r2SCAN run on WMoGeSi3 in P4mm, -1% biaxial strain in the (001) plane finished: a-axis lattice constant = 3.205 Å, c = 7.940 Å, ρ = 8.890 g cm⁻³, mean NN distance = 2.596 Å, minimum distance from Si to its nearest neighbors = 2.567 Å, longest Si bond length in the first coordination shell = 2.776 Å